Calculations on ordered W0.5Mo0.5N (P-3m1) with PBE (remark: doubtful: it includes the strain energy of another functional's geometry) yield a relative energy taking the P-6m2 atomic ordering with 12% unlike-species pairs as zero of -3.014 meV/atom.